formula  symmetry  system  method  DOS within ~0.2 eV of EF [states/eV per atom]  average vF [10⁵ m/s]
NbRu  P4/mmm  at 3 GPa  rSCAN  1.104  4.867